{"formula": "rock-salt CaSe", "sg": "Fm-3m", "xc": "PBEsol", "Voigt–Reuss–Hill shear modulus [GPa]": 34.65, "Young's modulus (Voigt–Reuss–Hill average) [GPa]": 85.07, "elastic stiffness c11 [GPa]": 118.3, "elastic stiffness c12 [GPa]": 18.91, "elastic stiffness c44 [GPa]": 27.13, "highest phonon frequency at q = 0 for the cell used in the calculation [cm⁻¹]": 198.3}
{"formula": "AuAgLi2S2", "sg": "#12", "xc": "LDA+SOC", "computed band-gap energy [eV]": 1.29}
{"formula": "In2Al2N3P", "sg": "Cm", "xc": "PET-OMat-S+D3(BJ) (machine-learned potential)", "remark": "without LO-TO splitting", "highest-frequency Γ mode without LO–TO splitting [cm⁻¹]": 680}
{"formula": "CuZnLaCa", "sg": "#156", "xc": "vdW-DF-C09", "heat of formation [eV per atom]": -0.02}